formula & symmetry & functional & excess enthalpy over a mechanical mixture of C2/m YClBr$_{2}$ and C2/m YClI$_{2}$ [meV per atom] & directionally averaged hole effective mass (harmonic mean) [m_0] & highest Γ-point phonon frequency of the simulation cell [cm-1] \\
\hline
BrClIY & C2 & DFT-LDA & 2.590 & 1.037 & 266.8 \\